Simulation summary

Formula & Symmetry & System & Functional & Remark & Result \\
\hline
(101)-oriented α-cristobalite SiO2 with surface concentrations of 2.4 × 10¹⁴ OSi(CH3)3/cm² and 2.4 × 10¹⁴ OH/cm² & - & surface O atom (bonded to H and Si, and to B of the adsorbate; 3.2 Å below the adsorbate-free surface's top heavy atom) beside intact adsorbed BF3, coverage 0.61 × 10¹⁴ cm⁻² & r2SCAN on r2SCAN+rVV10 geometries & one of several forms of this termination & ground-state Bader charge of O -1.48 e; O Bader charge (core-hole state, incl. hole charge) -1.03 e \\
OH-terminated m-HfO2(-111) (terminal OH: 2.3 nm⁻², bridging OH: 2.3 nm⁻²) & - & surface O atom (bonded to Hf, and to Hf of the adsorbate; accepting an H bond from O; level with the adsorbate-free surface's top heavy atom) beside the adsorbed product of the step O-Hf(C5H5)(NMe2)2* + O3 → O-Hf(C5H5)(NMe2)(NMeCH2-OOOH)* (earlier: HfCp(NMe2)3 binds at O-H and loses NMe2 as HNMe2), coverage 0.76 × 10¹⁴ cm⁻² & r2SCAN on r2SCAN+rVV10 geometries & the product may have lower forms & ground-state Bader charge of O -1.25 e; O Bader charge (core-hole state, incl. hole charge) -0.76 e \\
α-Al2O3 & #167 & La_Al defect, charge state 0 & DFT (r2SCAN) & - & q_Bader(O) averaged over 3 atoms 2.1 Å from the defect center -1.58 e; q_Bader(O) averaged over 3 atoms 2.5 Å from the defect center -1.62 e; q_Bader(O) averaged over 3 atoms 2.9 Å from the defect center -1.67 e; q_Bader(Al) averaged over 3 atoms 3.0 Å from the defect center 2.51 e; q_Bader(O) averaged over 3 atoms 3.1 Å from the defect center -1.67 e; Bader partial charge q on one aluminum atom lying 3.1 Å from the defect center 2.51 e \\